First-principles data

With HSE06, we obtain for PaO2F [R-3m] a theoretical bandgap energy of 4.5 eV.

Calculations on Pd5Cl14 [C2/m] with HSE06 yield a theoretical bandgap energy of 1.1 eV.

As measured, GaSe (layered) has a band gap of 2.05 eV (300 K, direct). Calculations on GaSe [C2/m] with HSE06+D3 yield a theoretical bandgap energy of 1.7 eV.

Calculations on LiLu2NbO6 [P21/c] with HSE06 yield a theoretical bandgap energy of 5.2 eV.

With HSE06, we obtain for AgAlSiTe4 [I-4] a theoretical bandgap energy of 2.0 eV.

Experiment gives Al2O3 (phase not stated) a band gap of 9.0 eV (bulk). With r2SCAN, we obtain for Al2O3 [Cmc2_1] a theoretical bandgap energy of 5.0 eV.

With HSE06, we obtain for Zr3Ba2Ra3O11 [P4/mmm] a theoretical bandgap energy of 4.5 eV.

With r2SCAN, we obtain for Ca3AsBr3 [Pm-3m] a theoretical bandgap energy of 2.0 eV.